r²SCAN gives AgScS2 (space group P3m1) (at the lattice parameters of AgAlS2) a nearest-neighbor distance averaged over all atoms of 2.416 Å and an average distance from the Sc site to its 6 nearest neighbors of 2.501 Å.

r²SCAN predicts that LaYSc2Au4Al4 (space group C2/m) (on the lattice of LaYSc2Au4Ga4) has a nearest-neighbor distance averaged over all atoms of 2.740 Å and an average distance from the Al site to its 3 nearest neighbors of 2.573 Å.

r²SCAN predicts that Sc5C3N (space group P63mc) (+3% shear strain between [0001] and [1-100]) has a nearest-neighbor distance averaged over all atoms of 2.137 Å, a shortest bond length from Sc to its first coordination sphere of 2.061 Å and a d_max from Sc to its first coordination shell of 2.318 Å.

PBEsol predicts that BaAl2H2 (space group P-3m1) (on the lattice of BaGa2H2) (remark: doubtful) has a nearest-neighbor distance averaged over all atoms of 1.896 Å and an average Al-site bond length (first coordination sphere) of 1.711 Å.